Computed values

Formula, Case, Functional, Remark, O 1s binding energy shift relative to the average inside the defect-free amorphous HfO₂ [eV]
a-HfO₂-coated MoS₂ monolayer, O atom (bonded to 3 Hf at 1.96 to 2.19 Å; 2.3 Å from the defect's centre; 1.7 Å into the amorphous HfO2 from the interface) at an O vacancy (charge +2; 2.1 Å into the amorphous HfO2 from the interface) in a stack, HSE06 ΔSCF on HSE06+D3(BJ) geometries, atoms' shifts narrowly missed their lab check; one small model of the interface, 1.03